Compound  System  Functional  Remark  Built-in voltage Vbi (top minus bottom electron barrier, D = 0) [V]
ferroelectric Pca2_1 ZrO₂(001) film sandwiched between Mo(110) electrodes under short-circuit conditions  8 cation planes thick, bcc Mo strained to fit the film, abrupt single-domain model, polarization counted from cubic fluorite, with 1/2 O removed and 1/2 N added for each outermost cation at its top interface  RPBE on r2SCAN+rVV10 geometries  not checked against measurements; such voltages were far off in lab checks, mostly with the wrong sign  -0.39
polar orthorhombic Hf₀.₅Zr₀.₅O₂(001) thin film (space group Pca2_1) with silicon-terminated CoSi₂(001) top and bottom electrodes shorted together  8 cation planes thick, ordered alloy, fluorite-type CoSi2 strained to fit the film, abrupt single-domain model, polarization counted from cubic fluorite, with 1/2 N added for each outermost cation at its top interface  r2SCAN+rVV10  not checked against measurements; the electrode is strained by up to 5.1%; such voltages were far off in lab checks, mostly with the wrong sign  -0.41
a shorted capacitor of polar (Pca21) Hf0.5Zr0.5O2 (111) between Ru(0001) electrodes  6 cation planes thick, ordered alloy, hcp Ru strained to fit the film, abrupt single-domain model, polarization counted from cubic fluorite, with Al in place of the metal of the electrode's first plane at its top interface  r2SCAN+rVV10  not checked against measurements; such voltages were far off in lab checks, mostly with the wrong sign  -0.52